{"formula": "BaMg3La2", "sg": "P4/mmm", "xc": "LDA", "D(E) averaged from about 0.4 eV below to about 0.4 eV above EF [states/eV per atom]": 1.058}
{"formula": "CaCu6O8", "sg": "Fm-3m", "case": "Cl substituting for O, 1 in 32", "xc": "MACE-MPA-0 (machine-learned potential)", "substitution energy [eV]": 1.46}
{"formula": "In2Al3P2As3 (100) surface", "sg": "Imm2", "case": "6.1 Å film", "xc": "PBEsol", "surface formation energy [J/m²]": 0.79}
{"formula": "UReB3", "sg": "P63/mmc", "case": "Zr_U defect, 1 in 6", "xc": "TM", "D(E) averaged from about 0.4 eV below to about 0.4 eV above EF [states/eV per atom]": 0.555}
{"formula": "Cd2Hg3STe4", "sg": "Cm", "xc": "PET-MAD-S 1.6 (machine-learned potential)", "VRH shear modulus G [GPa]": 12.40, "aggregate Young's modulus Y (VRH) [GPa]": 33.73, "Voigt-Reuss-Hill Poisson ratio ν_VRH": 0.360, "longitudinal wave speed cL in a polycrystal [km s⁻¹]": 2.884, "polycrystalline shear wave velocity [km s⁻¹]": 1.347, "Debye temperature derived from elastic moduli [K]": 140.4}
{"formula": "HgSnS (11-20) surface", "sg": "P3m1", "case": "3.9 Å film", "xc": "HSE12", "calculated bandgap [eV]": 2.05}
{"formula": "Pd20Te7", "sg": "R-3", "xc": "HISS", "D(E) averaged from about 0.4 eV below to about 0.4 eV above EF [states/eV per atom]": 0.297}
{"formula": "Zr2Ir3Ni3", "sg": "Pmmm", "case": "Fe_Ir defect (site 3 of 3), 16.7% Fe", "xc": "r2SCAN", "lattice constant a [Å]": 3.849, "length of lattice vector b [Å]": 3.877, "c-axis lattice parameter [Å]": 7.638, "average nearest-neighbor distance at the 12-coordinate dopant site [Å]": 2.740, "change in average atomic volume [%]": -0.319}
{"formula": "Co2ZnSi (110) surface", "sg": "Fm-3m", "case": "5.9 Å film", "xc": "r2SCAN", "surface formation energy [J/m²]": 1.90}
{"formula": "Cs2K2Na4Te3Se", "sg": "Pm", "xc": "evGW0@r2SCAN", "calculated bandgap [eV]": 3.46}
{"formula": "Cu5Si", "sg": "Cm", "case": "neutral Cu vacancy (site 1 of 5), 36-atom cell", "xc": "r2SCAN", "D(E) averaged from about 0.4 eV below to about 0.4 eV above EF [states/eV per atom]": 0.290}
{"formula": "WN (110) surface", "sg": "Pm-3m", "case": "3.9 Å film", "experiment": "WN (phase not stated): work function = 5 eV", "xc": "r2SCAN+SOC", "work function Φ [eV]": 3.93}
{"formula": "TaMnB4", "sg": "P6/mmm", "case": "V_B^× defect, 48-atom cell", "xc": "r2SCAN", "remark": "doubtful", "total magnetic moment per cell [μ_B]": 1.187}
{"formula": "vacancy-ordered double perovskite Rb2HfCl6 (111) surface", "sg": "Fm-3m", "case": "17.5 Å film", "xc": "TM", "VBM depth below vacuum [eV]": 6.97}
{"formula": "YPdTl", "sg": "P31m", "case": "Y_Pd^× defect (next to 3 Tl and 6 Y), 27-atom cell", "xc": "r2SCAN", "D(E) averaged from about 0.4 eV below to about 0.4 eV above EF [states/eV per atom]": 0.564}
{"formula": "YZrP2 (10-10) surface", "sg": "R-3m", "case": "11.0 Å film", "xc": "PBEsol", "work function Φ [eV]": 3.81}